DFT results

Q: What does r²SCAN give for monoclinic BaAg6Al4Ge2O12 [C2/m, no. 12]?
A: The volume per atom is 13 A^3/atom.